Calculated properties

Crystal, Space group, Theory, Intraband plasma frequency [eV]
SnPt2Y, P6_3/mmc, "r2SCAN, from the optical spectrum", 4.79
GaPr4Ge3, Pmm2, "r2SCAN, from the optical spectrum", 2.84